Calculated properties

At the DFT-PBEsol level, trigonal CdCo<sub>2</sub>F<sub>6</sub> in P-31m, trigonal (remark: doubtful: the gap is so narrow that the bands may be inverted) shows a mean electron effective mass of 5.01 electron masses. At the DFT-r2SCAN level, the (11-20) surface of LaAuZnAs2 in P3m1 (6.5 Å film) shows a surface energy of 0.7 J/m².